DFT results

| formula | system | functional | remark | result |
|---|---|---|---|---|
| the reaction MoOCl4* → MoCl4* + O* on Mo(321) precovered with 10.8 O per nm² | 1.11 nm² cell | harmonic transition-state theory on optB88-vdW//rev-vdW-DF2 | the same calculation in rev-vdW-DF2 missed its lab check on clean surfaces' barriers; the layer rearranges into a higher form than its reference, and a lower one may exist; it may split as it lands; the barrier may be far too high, as the top wasn't joined to the reactant; no saddle, as the path falls straight to the products; may be too fast, as any rise to the separated fragments isn't counted | log10 of the forward rate constant in s⁻¹ (200 °C) 5.8; log10 of the forward rate constant in s⁻¹ (300 °C) 6.9; log10 of the forward rate constant in s⁻¹ (400 °C) 7.8 |
| reaction Ru(tmm)(CO)3* → Ru(CH2C(CH)CH2)(CO)3* + H* on Ru(10-15) | tmm: trimethylenemethane | harmonic transition-state theory on RPBE//rev-vdW-DF2 | it probably has a faster way to split | log10 of the forward rate constant in s⁻¹ (200 °C) 6.1; log10 of the forward rate constant in s⁻¹ (300 °C) 7.4; log10 of the forward rate constant in s⁻¹ (400 °C) 8.3; log10 of the backward rate constant in s⁻¹ (300 °C, per site at unit coverages) -0.2; log10 of the reaction probability per collision from the gas (300 °C) 0.0 |